Calculated properties

HfPd2Al in P63/mmc was studied in r²SCAN, where its DOS near EF (about ±0.2 eV) equals 0.512 states/eV per atom.
Cd5S4Se in R3m (at 6 GPa) was studied in GGA-PBEsol, where its frequency of the lowest Γ-point optical mode (negative values denote imaginary frequencies) equals 16.98 1/cm.
Within MS2, HfCuAl5 in P4/mmm is found to have a volume of 16 Å³/atom.
Within HSE, Hf2SiO in P63/mmc ((0001)-plane biaxial strain: +0.5%) is found to have a frequency of the lowest Γ-point optical mode (negative values denote imaginary frequencies) of 59.30 1/cm.
InGa3SbAs3 in Amm2 (at 0.5 GPa) was studied in r²SCAN, where its volume equals 25 Å³/atom.
TiRuNiAl in F-43m was studied in HSE, where its DOS near EF (about ±0.2 eV) equals 0.587 states/eV per atom and its average Fermi velocity equals 4.172 10⁵ m/s.
Within HSE, Rh2PtCuAl4 in R-3m is found to have a frequency of the lowest Γ-point optical mode (negative values denote imaginary frequencies) of 79.44 1/cm.
Within SevenNet-l3i5 (machine-learned potential), K2AcLaSe4 in P2/m is found to have a volume of 34 Å³/atom.